Calculated properties

[r2SCAN with semicore states] amorphous In-Zn oxide (In:Zn = 1:2), In atom (bonded to 6 O at 2.10 to 2.31 Å), defect-free, quenched sample 5 (remark: such values missed their lab check, which had only other elements; a learned potential made the glass): ¹¹⁵In quadrupolar coupling constant C_Q = -180 MHz
[DFT-r2SCAN] HfO2:In (Pca2₁, 6.25% cation-site substitution, 1.56% of O sites vacant for charge balance), Hf30In2O63 SQS supercell, one configuration, matched to the polar phase's (111) plane at 0% biaxial strain, own lowest-energy orientation (remark: not checked against measurements): pseudocubic lattice parameter, shortest axis = 5.040 angstrom, intermediate pseudocubic lattice parameter = 5.074 angstrom, longest pseudocubic lattice parameter = 5.255 angstrom